DFT results

Q: What does r²SCAN give for ZrMn6Ga2Sn4 (P6/mmm)?
A: The 4p orbital population per Ga atom (occupied states) is 2.3, the mean energy of the filled gallium 4p states measured from the Fermi level is -3.19 eV, the 5s orbital population per Sn atom (occupied states) is 1.4, the mean energy of the filled tin 5s states measured from the Fermi level is -7.88 eV, the 5p orbital population per Sn atom (occupied states) is 3.1 and the mean energy of the filled tin 5p states measured from the Fermi level is -3.26 eV.

Q: What does r²SCAN give for Ti2Se3 (R-3, No. 148)?
A: The 3d orbital population per Ti atom (occupied states) is 2.8, the mean energy of the filled titanium 3d states measured from the Fermi level is -2.73 eV, the 4p orbital population per Se atom (occupied states) is 4.6 and the mean energy of the filled selenium 4p states measured from the Fermi level is -3.85 eV.

Task: estimate the r²SCAN result for Ca2NiAl4Sn2 (I4/mmm, No. 139).
Answer: 3d orbital population per Ni atom (occupied states) 8.9, mean energy of the filled nickel 3d states measured from the Fermi level -2.71 eV, 3p orbital population per Al atom (occupied states) 2.2, mean energy of the filled aluminum 3p states measured from the Fermi level -4.00 eV, 5s orbital population per Sn atom (occupied states) 1.5 and mean energy of the filled tin 5s states measured from the Fermi level -7.68 eV

Task: estimate the r²SCAN result for Ti2MnRh (Fm-3m, No. 225).
Answer: 3d orbital population per Ti atom (occupied states) 2.8, mean energy of the filled titanium 3d states measured from the Fermi level -2.47 eV, 3d orbital population per Mn atom (occupied states) 6.1, mean energy of the filled manganese 3d states measured from the Fermi level -1.53 eV, 4d orbital population per Rh atom (occupied states) 8.2 and mean energy of the filled rhodium 4d states measured from the Fermi level -3.99 eV

Task: estimate the r²SCAN result for MgHfZr (P4/nmm).
Answer: 5d orbital population per Hf atom (occupied states) 3.0, mean energy of the filled hafnium 5d states measured from the Fermi level -1.53 eV, 4d orbital population per Zr atom (occupied states) 3.3 and mean energy of the filled zirconium 4d states measured from the Fermi level -1.37 eV

Q: What does r2SCAN+rVV10 give for K2AgGeBr5 (Cmc21, No. 36)?
A: The 3p orbital population per K atom (occupied states) is 6.0, the occupied K 3p band center relative to the valence band maximum is -12.99 eV, the 4d orbital population per Ag atom (occupied states) is 9.9, the occupied Ag 4d band center relative to the valence band maximum is -2.30 eV, the 4s orbital population per Ge atom (occupied states) is 2.0 and the occupied Ge 4s band center relative to the valence band maximum is -6.61 eV.

Task: estimate the r²SCAN result for MnScSe3 (C2/m, No. 12).
Answer: 3d orbital population per Mn atom (occupied states) 5.3, occupied Mn 3d band center relative to the valence band maximum -3.25 eV, 3d orbital population per Sc atom (occupied states) 1.7, 4p orbital population per Se atom (occupied states) 4.7 and occupied Se 4p band center relative to the valence band maximum -2.56 eV

Q: What does r²SCAN give for CaLaRu2Ge2 (P4mm, No. 99)?
A: The 4s orbital population per Ge atom (occupied states) is 1.4, the mean energy of the filled germanium 4s states measured from the Fermi level is -9.12 eV, the 4p orbital population per Ge atom (occupied states) is 3.0 and the mean energy of the filled germanium 4p states measured from the Fermi level is -3.13 eV.

Q: What does r2SCAN+U give for Cr2Ti3Sn(PO4)6 (P1, No. 1)?
A: The 3d orbital population per Cr atom (occupied states) is 4.3, the occupied Cr 3d band center relative to the valence band maximum is -2.16 eV, the 3d orbital population per Ti atom (occupied states) is 2.0, the occupied Ti 3d band center relative to the valence band maximum is -4.59 eV, the 5s orbital population per Sn atom (occupied states) is 0.6 and the occupied Sn 5s band center relative to the valence band maximum is -11.08 eV.

Q: What does r2SCAN+U give for AgMgMnCl6 (P-31c)?
A: The 4d orbital population per Ag atom (occupied states) is 9.7, the mean energy of the filled silver 4d states measured from the Fermi level is -2.45 eV, the 3d orbital population per Mn atom (occupied states) is 5.1, the mean energy of the filled manganese 3d states measured from the Fermi level is -3.62 eV, the 3p orbital population per Cl atom (occupied states) is 5.6 and the mean energy of the filled chlorine 3p states measured from the Fermi level is -2.60 eV.

Task: estimate the r²SCAN result for Ho3PON4 (I4/mcm).
Answer: 2p orbital population per N atom (occupied states) 4.2 and occupied N 2p band center relative to the valence band maximum -3.29 eV

Task: estimate the r²SCAN result for Zn2Al2Sn (I4/mmm, No. 139).
Answer: 3d orbital population per Zn atom (occupied states) 9.9, mean energy of the filled zinc 3d states measured from the Fermi level -7.92 eV, 3p orbital population per Al atom (occupied states) 2.5, mean energy of the filled aluminum 3p states measured from the Fermi level -4.07 eV, 5s orbital population per Sn atom (occupied states) 1.8 and mean energy of the filled tin 5s states measured from the Fermi level -6.53 eV

Task: estimate the r²SCAN result for TiRhGe (Ima2, No. 46).
Answer: 3d orbital population per Ti atom (occupied states) 2.9, mean energy of the filled titanium 3d states measured from the Fermi level -2.19 eV, 4d orbital population per Rh atom (occupied states) 8.3, mean energy of the filled rhodium 4d states measured from the Fermi level -3.25 eV, 4s orbital population per Ge atom (occupied states) 1.4 and mean energy of the filled germanium 4s states measured from the Fermi level -9.80 eV

Task: estimate the r²SCAN result for Y2IrAgGa4 (Amm2, No. 38).
Answer: 4d orbital population per Y atom (occupied states) 2.1, mean energy of the filled yttrium 4d states measured from the Fermi level -2.52 eV, 5d orbital population per Ir atom (occupied states) 8.0, mean energy of the filled iridium 5d states measured from the Fermi level -2.52 eV, 4d orbital population per Ag atom (occupied states) 9.6 and mean energy of the filled silver 4d states measured from the Fermi level -5.73 eV

Q: What does r²SCAN give for Sc3Ag4Ga2 (C2/m, No. 12)?
A: The 3d orbital population per Sc atom (occupied states) is 1.8, the mean energy of the filled scandium 3d states measured from the Fermi level is -1.86 eV, the 4d orbital population per Ag atom (occupied states) is 9.7, the mean energy of the filled silver 4d states measured from the Fermi level is -5.31 eV, the 4s orbital population per Ga atom (occupied states) is 1.4 and the mean energy of the filled gallium 4s states measured from the Fermi level is -6.65 eV.

Task: estimate the r²SCAN result for Au2SbP2 (C2/m, No. 12).
Answer: 3p orbital population per P atom (occupied states) 3.6 and mean energy of the filled phosphorus 3p states measured from the Fermi level -4.37 eV